Formula, Space group, Case, Method, Result
monoclinic Sc₅ZrN₄, No. 12, -, r²SCAN, crystal density 4.38 g cm⁻³; E_compound − E_competing phases 69 meV/atom; cohesive energy 6.19 eV atom⁻¹; electronic density of states at the Fermi level N(EF) 0.39 per eV per atom
Ag2TiTeO6, R3, -, r2SCAN+rVV10, E_form -1.52 eV atom⁻¹
monoclinic Mn₄FeGa, No. 8, -, r²SCAN, magnetization M 0.00 μ_B/atom
(102)-oriented orthorhombic TiV₂Mo₃B₄ surface, No. 38, -, r²SCAN, surface formation energy 3.53 J m-2
Zn3GaO3N, P3m1, (11-20) surface, r²SCAN, surface formation energy 1.38 J m-2
cubic Ba₈Zr₇TaO₂₄, No. 221, -, r2SCAN0, magnetization M 0.02 μ_B/atom
triclinic Cu₁₉Sn₁₆, No. 1, -, r2SCAN+rVV10, elongation of the Wulff shape 1.05; equilibrium morphology flatness 1.02; area fraction of the dominant facet family in the Wulff shape 10 %; surface energy weighted by Wulff facet area fractions 1.08 J m-2; formation energy of a 5 nm nanoparticle 0.142 eV atom⁻¹; particle sphericity from the Wulff construction 0.96
Mg18Hg17InS36, C2, -, r2SCANh, crystal density 4.87 g cm⁻³; E_compound − E_competing phases 48 meV/atom